{"compound": "Fm-3m CaSe(100) on Fd-3m ZnGa2O4(100)", "method": "r2SCAN+rVV10", "shortest distance across the interface [Å]": 2.17}
{"compound": "Fm-3m CaF2(110) on P4/nmm BiOCl(001), fit 2", "method": "r2SCAN+rVV10", "work of separation W_sep [J m-2]": 0.228, "shortest distance across the interface [Å]": 2.96, "interface dipole (ID) [eV]": -0.00126}
{"compound": "zinc oxide/CdxZn1−xO (x = 0.0625) heterostructure, coherently strained to (0001)-oriented ZnO", "method": "HSE06 + spin-orbit coupling", "remark": "this method failed a lab check: barrier for holes", "VBO (ZnO − Cd0.0625Zn0.9375O) [eV]": -0.0395}
{"compound": "vertical tungsten ditelluride/MoSSe heterostructure of monolayers", "method": "HSE06 with r2SCAN's spin-orbit shift", "computed E_g(MoSSe) [eV]": 1.94, "computed E_g(WTe2) [eV]": 1.14}